crystal & symmetry & case & method & remark & result \\
\hline
Ba$_{2}$PtCu & R3m, No. 160 & - & r2SCAN & - & density of states within about 0.2 eV of the Fermi level 0.833 states/eV per atom; mean Fermi velocity 3.431 10⁵ m/s \\
Ti$_{6}$CoS$_{2}$ & P$\bar{6}$2m, No. 189 & - & LDA & - & density of states within about 0.2 eV of the Fermi level 0.725 states/eV per atom \\
AgCo7 & P-6m2 & - & HISS & - & density of states within about 0.2 eV of the Fermi level 0.261 states/eV per atom; spin polarisation near the Fermi level -25.53 %; largest spin moment on one atom 2.189 μB \\
AlB2-type plutonium diboride & - & +3% uniaxial strain along [0001], other dimensions held & LDA & not the ground state & density of states within about 0.2 eV of the Fermi level 1.830 states/eV per atom; mean Fermi velocity 1.422 10⁵ m/s; spin polarisation near the Fermi level 70.40 %; largest spin moment on one atom 3.628 μB; energy relative to the unstrained cell 11.27 meV/atom; uniaxial stress, positive in tension 11.03 GPa \\
TiRuIr$_{2}$Si$_{5}$ & P3m1, No. 156 & - & PBEsol & - & density of states within about 0.2 eV of the Fermi level 0.478 states/eV per atom \\
Ba$_{2}$RuFeS$_{6}$ & Fm$\bar{3}$m, No. 225 & - & WC & - & density of states within about 0.2 eV of the Fermi level 0.923 states/eV per atom; spin polarisation near the Fermi level -7.48 %; largest spin moment on one atom 2.775 μB \\
Ti$_{5}$Ru$_{3}$ & P4/mmm, No. 123 & +1.6% biaxial strain in the (100) plane & optB88-vdW & - & density of states within about 0.2 eV of the Fermi level 0.736 states/eV per atom \\
CsCuAs & C2/m & -0.5% biaxial strain in the (100) plane & HSE06 & - & density of states within about 0.2 eV of the Fermi level 0.276 states/eV per atom \\
Cu$_{2}$CdSnO$_{4}$ & Imm2, No. 44 & - & PBEsol & not the ground state & density of states within about 0.2 eV of the Fermi level 0.370 states/eV per atom; spin polarisation near the Fermi level -16.31 %; largest spin moment on one atom 0.407 μB \\
TaVAu$_{4}$Ni$_{2}$ & C222, No. 21 & on the lattice of TaVPt4Ni2 & r2SCAN & - & density of states within about 0.2 eV of the Fermi level 0.595 states/eV per atom; spin polarisation near the Fermi level 37.20 %; largest spin moment on one atom 2.101 μB \\
ordered HfSi$_{0.5}$Ge$_{0.5}$ & Fm$\bar{3}$m, No. 225 & at 12 GPa & r2SCAN & - & density of states within about 0.2 eV of the Fermi level 1.067 states/eV per atom; mean Fermi velocity 3.863 10⁵ m/s \\
CoNiAl & P3m1, No. 156 & - & r2SCAN & - & density of states within about 0.2 eV of the Fermi level 0.805 states/eV per atom; spin polarisation near the Fermi level -55.30 %; largest spin moment on one atom 2.048 μB \\
L12 PdCu$_{3}$ & Pm$\bar{3}$m, No. 221 & +0.75% uniaxial strain along [110] & HSE06 & doubtful: the k-mesh, or the interpolation on it, may be too coarse & density of states within about 0.2 eV of the Fermi level 0.264 states/eV per atom; mean Fermi velocity 9.913 10⁵ m/s \\
Nb$_{6}$MoPd & Cmmm, No. 65 & at 12 GPa & HSE06 & - & density of states within about 0.2 eV of the Fermi level 0.526 states/eV per atom \\
TlFeSe2 & C2/m & -1% uniaxial strain along [010] & LDA & not the ground state; doubtful & density of states within about 0.2 eV of the Fermi level 0.656 states/eV per atom \\
Ag4Zn5Al & P4/mmm & - & PBEsol & doubtful & density of states within about 0.2 eV of the Fermi level 0.265 states/eV per atom \\
Ir$_{3}$Ag$_{4}$Cu & P2/m, No. 10 & - & LDA & - & density of states within about 0.2 eV of the Fermi level 1.056 states/eV per atom \\
TiMoSe$_{2}$Te$_{2}$ & P3m1, No. 156 & +2.4% biaxial strain in the (0001) plane & rev-vdW-DF2 & doubtful: the average over energy may be far from the value at the Fermi level itself, and can even change the other way & density of states within about 0.2 eV of the Fermi level 0.350 states/eV per atom \\
hexagonal ZrO & P-62m & at 20 GPa & WC & - & density of states within about 0.2 eV of the Fermi level 0.038 states/eV per atom \\
PdSn$_{4}$ & Ccce, No. 68 & +3% biaxial strain in the (001) plane & WC & doubtful & density of states within about 0.2 eV of the Fermi level 0.381 states/eV per atom \\
Ag$_{2}$HgPbS$_{2}$Te$_{2}$ & C2, No. 5 & -2% uniaxial strain along [010] & r2SCAN & - & density of states within about 0.2 eV of the Fermi level 0.157 states/eV per atom; energy relative to the unstrained cell 0.673 meV/atom; uniaxial stress, positive in tension -0.345 GPa \\
RhGe$_{2}$ & Fm$\bar{3}$m, No. 225 & - & r2SCAN & - & density of states within about 0.2 eV of the Fermi level 0.384 states/eV per atom; mean Fermi velocity 7.883 10⁵ m/s; shear modulus (Hill average) 18.54 GPa; Young's modulus (Hill average) 53.26 GPa; elastic constant C11 159.2 GPa; elastic constant C12 130.1 GPa \\
ordered SnSe$_{1.5}$Te$_{0.5}$ & P3m1, No. 156 & - & LAK & - & density of states within about 0.2 eV of the Fermi level 0.477 states/eV per atom \\
TaCo$_{4}$Al$_{5}$ & P4/mmm, No. 123 & -0.5% biaxial strain in the (001) plane & r2SCAN+rVV10 & - & density of states within about 0.2 eV of the Fermi level 0.383 states/eV per atom; energy relative to the unstrained cell 0.691 meV/atom; mean in-plane stress, positive in tension -1.809 GPa \\